Fr2ReI6 [Fm-3m] by r²SCAN+rVV10 → average partial charge on francium by Bader partitioning 0.83 e, average partial charge on rhenium by Bader partitioning 1.03 e, average partial charge on iodine by Bader partitioning -0.45 e